First-principles data

Crystal  Space group  System  Method  Remark  E − E(R3̄ order, 73% unlike pairs) [meV/atom]
rhombohedral lanthanum lead tantalum oxide LaPb₂TaO₆  R3̄  R-3 order with 64% unlike pairs  MACE-MPA-0 (machine-learned potential)  -  35.73
rhombohedral lutetium scandium aluminum oxide Lu₂ScAlO₆  R3̄  R-3 order with 36% unlike pairs  PBE  doubtful: it includes the strain energy of another functional's geometry  46.59